First-principles data

crystal; system; method; d_NN(C–N) at q = +1 [Å]; C off-site displacement, q = +1 [Å]
alpha-N4Si3; carbon substituting for silicon, on the 6c site with 4 N neighbours at a mean 1.74 Å; HSE06; 1.38; 0.62